Computed values

* LiCuO (I4/mmm): r²SCAN+rVV10 calculated hydrostatic band-gap deformation potential (∂Eg/∂ ln V) 2.05 eV, band gap pressure coefficient -25.3 meV per GPa, calculated derivative of the smallest direct bandgap with respect to ln V 1.31 eV
* KCu3S2 (P-3m1): DFT-PBE calculated hydrostatic band-gap deformation potential (∂Eg/∂ ln V) 2.30 eV, band gap pressure coefficient -155.0 meV per GPa, calculated derivative of the smallest direct bandgap with respect to ln V 1.30 eV
* SrMgSi (Pnma): DFT-r2SCAN calculated hydrostatic band-gap deformation potential (∂Eg/∂ ln V) 1.33 eV, band gap pressure coefficient -30.0 meV per GPa, calculated derivative of the smallest direct bandgap with respect to ln V 0.51 eV
* YZnAsTe (P3m1): r²SCAN+rVV10 calculated hydrostatic band-gap deformation potential (∂Eg/∂ ln V) 3.11 eV, band gap pressure coefficient -49.7 meV per GPa, calculated derivative of the smallest direct bandgap with respect to ln V -1.75 eV
* Na3Ni11Co3O28 (P1): r²SCAN+rVV10 calculated hydrostatic band-gap deformation potential (∂Eg/∂ ln V) -1.95 eV, band gap pressure coefficient 33.0 meV per GPa, calculated derivative of the smallest direct bandgap with respect to ln V -2.09 eV
* PdB2S4 (I4/m): r²SCAN+rVV10 calculated hydrostatic band-gap deformation potential (∂Eg/∂ ln V) 0.22 eV, band gap pressure coefficient -4.3 meV per GPa, calculated derivative of the smallest direct bandgap with respect to ln V -0.24 eV
* Li2ZnGeSe4 (I-4): r²SCAN+rVV10 calculated hydrostatic band-gap deformation potential (∂Eg/∂ ln V) -0.09 eV, band gap pressure coefficient 2.2 meV per GPa, calculated derivative of the smallest direct bandgap with respect to ln V -2.17 eV
* RbAlSiS4 (I-4): DFT-r2SCAN calculated hydrostatic band-gap deformation potential (∂Eg/∂ ln V) 0.13 eV, band gap pressure coefficient -11.6 meV per GPa, calculated derivative of the smallest direct bandgap with respect to ln V 0.59 eV
* K3RhF6 (Fm-3m): DFT-r2SCAN calculated hydrostatic band-gap deformation potential (∂Eg/∂ ln V) -1.79 eV, band gap pressure coefficient 41.4 meV per GPa, calculated derivative of the smallest direct bandgap with respect to ln V -1.79 eV
* Hf2ZrO6 (P-3m1): DFT-r2SCAN calculated hydrostatic band-gap deformation potential (∂Eg/∂ ln V) -3.09 eV, band gap pressure coefficient 11.6 meV per GPa, calculated derivative of the smallest direct bandgap with respect to ln V -3.44 eV
* Ba3Cu2S2F4 (Cmmm): DFT-r2SCAN calculated hydrostatic band-gap deformation potential (∂Eg/∂ ln V) 0.79 eV, band gap pressure coefficient -16.7 meV per GPa, calculated derivative of the smallest direct bandgap with respect to ln V 0.79 eV
* Pt4Se3Cl2 (C2/c): r²SCAN+rVV10 calculated hydrostatic band-gap deformation potential (∂Eg/∂ ln V) -0.60 eV, band gap pressure coefficient 12.8 meV per GPa, calculated derivative of the smallest direct bandgap with respect to ln V -0.69 eV